Simulation summary

bare W(110), surface W atom (bonded to 10 W, and to O and Si of the adsorbate; 0.1 Å above the adsorbate-free surface's top heavy atom) beside intact adsorbed Si(OEt)4, coverage 0.88 per nm² by r2SCAN+rVV10 (remark: partly dissociated, with a bond stretched by over 18%; at best metastable, as a reacted form is lower) => lower end of the W–W bond-length range 2.72 angstrom, longest W–W bond length 3.24 angstrom, W–O bond length to the adsorbate 2.32 angstrom, W–Si bond length to the adsorbate 2.57 angstrom